periclase (MgO), gallium–fluorine complex (Ga(Mg)–F(O)), charge +1, spin 1/2, about C4v symmetry, nucleus: Mg with 6 O at 2.07 to 2.11 Å, 4.24 Å from the atom with the most spin, mean of 4 alike; HSE06 hybrid DFT (remark: this charge is never the stable one; the isotropic part lacks core polarization); ²⁵Mg principal hyperfine coupling constant of smallest magnitude -4.41 MHz; magnesium-25 hyperfine interaction along the principal axis of second-strongest coupling -4.41 MHz; ²⁵Mg HFC principal component Aii (largest in magnitude) -5.35 MHz